Computed values

Os2AsP3 [Pm], (110) surface
functional: r2SCAN+rVV10
remark: may be polar
surface energy: 1.97 J/m²

Ba5SrPb2Ti3SnO18 [P1]
functional: r2SCAN
theoretical band gap: 1.39 eV

Ca2Sn (dicalcium stannide) [Pnma]
functional: r2SCANh
energy of formation: -0.78 eV per atom

Cu3ZnInSnO6 [P6322]
functional: HSE06
volume: 12.9 Å³ per atom